At the rev-vdW-DF2 level, BHI on the (111) surface of copper (remark: some starts fell apart, so it may be short-lived) shows a shortest B–Cu bond length between adsorbate and surface of 2.07 Å, a shortest I–Cu bond length between adsorbate and surface of 2.70 Å, a d_B–H of the adsorbed species of 1.20 Å and a d_B–I of the adsorbed species of 2.30 Å.